DFT results

Compound & Space group & System & Theory & Remark & Result \\
\hline
formation of SiHCl2 and HCl from SiHCl3 and a free H atom via gas-phase abstraction & - & - & CCSD(T)//ωB97X-D3(BJ) & the same calculation in ωB97M-V missed its lab check on activation energies & enthalpic barrier at 298 K from infinitely separated reactants along the doublet reaction path 79.5 kJ/mol \\
zinc-blende AlAs & F-43m & As on Al's site, in its lowest form at each charge & r2SCAN & not checked against measurements & relaxation volume of the defect with charge 0 9.1 Å^3; formation energy sensitivity to equibiaxial tensile strain in the (001) plane for the defect with charge 0, ∂E_form/∂ε -45 meV/%; strain derivative of the defect formation energy under uniaxial tension along [110], charge state 0 -22 meV/% \\
β-silicon nitride & - & nitrogen vacancy defect complexed with substitutional phosphorus on the silicon site (v_N–P_Si), charge +1, spin 1/2, on the N site with 3 Si at a mean 1.74 Å, about C1 symmetry, nucleus: N with 1 P at 1.68 Å and 2 Si at 1.75 to 1.77 Å, 1.68 Å from the atom with the most spin & DD-PBE0 on HSE06 geometries & this charge is never the stable one & isotropic hyperfine parameter A_iso of ¹⁴N 15.4 MHz; b(¹⁴N) in A∥ = a + 2b 2.37 MHz; e²Qq/h (¹⁴N) -3.05 MHz; spin density integrated over the atom's Voronoi cell 0.044 electrons \\
gaseous Mg(NMe2)2 & - & name: bis(dimethylamido)magnesium & ωB97M-V without VV10//ωB97X-D3(BJ) & - & μ 0.00 D \\
otherwise H-covered Si(110) & - & band of the Si-H stretch of SiH3 bonded to Ge (2 modes per cell) at the reacting site after the step Si2H6(g) → SiH3* + SiH3* (at two bonded surface atoms (bare Ge and bare Ge)), 1.3 nm² cell & PBEsol & the product may have lower forms & intensity-weighted mean harmonic frequency 2166 cm^-1 \\
aqueous cleavage of the Si-H bond of Si(OSiH3)(SiH3)(OH)-H (a cluster model of silicon with oxygen) by OH⁻ & - & 3 additional explicit water molecules, 1 M etchant, associative mechanism & ωB97M-V/C-PCM//B3LYP-D4 & this method missed its lab check; in ωB97M-V/SMD it lies below a neighboring minimum, so is no barrier from that side & Gibbs energy ΔG of transition state 3 (hydrogen transfer step) with respect to infinitely separated reactants at 25 °C 2.6 kJ/mol \\
reaction Ru(chd)(CO)3* → Ru(CO)3* + chd* on Ru(0001) precovered with 7.5 NH per nm² & - & 1.59 nm² cell, chd: 1,3-cyclohexadiene & RPBE//rev-vdW-DF2 & only an estimate, as no saddle converged; the reactant is unbound in this method, so this means little & forward barrier E_a,fwd, referenced to the adsorbed reactant 1.02 eV \\
amorphous InGaZnO4 quenched at 3 K/ps & - & O atom (bonded to 2 In and 1 Zn; 3.73 Å from the defect) at interstitial H (charge -1; as a hydroxyl; nearest metals Ga at 2.4 Å, In at 2.5 Å, Zn at 2.6 Å, In at 2.6 Å and Ga at 3.5 Å) & r2SCAN & such values missed their lab check; a learned potential made the glass; metals trap two of the electrons, and in HSE06 such forms are almost never as stable as charge +1; includes a lasting rearrangement of the glass & ¹⁷O quadrupolar coupling constant C_Q 4.97 MHz; quadrupolar asymmetry parameter η_Q 0.41 \\